Computed values

- MoWS3Te (P3m1, trigonal), antimony-on-tellurium substitution, 1/4 substitution: PBE+D3(BJ) cell length a 3.212 Å, c-axis lattice parameter 12.51 Å, ⟨dNN⟩ (dopant site, 3-fold coordination) 2.806 Å, relative change in mean atomic volume -0.832 %
- Ba2TiMnSb4 (I-4m2): PBE (remark: doubtful) formation energy from the elements -0.60 eV per atom
- cubic perovskite lanthanum iron oxide: PBE cell length a 3.869 Å, crystal density 6.961 g cm⁻³, mean NN distance 2.095 Å, average bond length from Fe to its 6 closest atoms 1.934 Å; vs measured: LaFeO3 (orthorhombic, Pnma): density 6.63 g/cm³
- Ru2CuAl6 (C2/m), (100) surface, 8.4 Å film: WC electron work function 3.69 eV
- Ag2BaS2 (11-20) (P-3m1, trigonal), d_slab = 4.3 Å: PBEsol mean NN distance 2.553 Å, geometric slab thickness excluding atomic radii 2.241 Å, smallest interatomic separation 2.429 Å
- C54 titanium digermanide (100) (Fddd, orthorhombic), d_slab = 5.0 Å: PBEsol surface formation energy 1.65 J m-2
- L10 NiPd (110) (P4/mmm, tetragonal), d_slab = 5.6 Å: RPBE net magnetic moment μ 0.61 μB/atom
- HgCo2Ti (110) (Fm-3m, cubic), d_slab = 4.3 Å: PET-OMat-S (machine-learned potential) surface formation energy 1.31 J m-2
- Sn2SiGe3 (P3m1), (11-20) surface, 8.4 Å film, hydrogen-capped: PBEsol valence band maximum below the vacuum level 4.50 eV
- Al2PAs (11-20) (R3m, rhombohedral), d_slab = 3.9 Å: PBEsol mean NN distance 2.328 Å, geometric slab thickness excluding atomic radii 2.560 Å, smallest interatomic separation 2.293 Å
- Ge3Si7 (P1), neutral Si vacancy (site 1 of 7), 30-atom cell, Ge-rich: PET-OMat-S (machine-learned potential) defect formation enthalpy ΔHf 3.24 eV
- Ni2LuSi2 (I4/mmm, tetragonal), neutral nickel monovacancy, -1% biaxial (001) strain, 25-atom supercell, elemental reference states: r2SCAN (remark: doubtful: it includes the strain energy of another functional's geometry) defect formation enthalpy ΔHf 1.57 eV
- GeSi3 (Cmcm), (001) surface, 5.9 Å film, hydrogen-capped: PBE centre-to-centre vertical distance between the film's highest and lowest atoms other than hydrogen 3.989 Å, d_min (non-H atoms only) 2.359 Å
- NiPdGeSi (010) (Pmn21, orthorhombic), d_slab = 11.5 Å: PBE mean NN distance 2.383 Å, geometric slab thickness excluding atomic radii 10.61 Å, smallest interatomic separation 2.295 Å
- Mo2Nb (Fmmm, orthorhombic): PBE (remark: without LO-TO splitting) highest optical phonon frequency at Γ 229 1/cm
- Co3Pt3Ni2 (R3m): PET-OMat-S (machine-learned potential) bulk modulus B0 195 GPa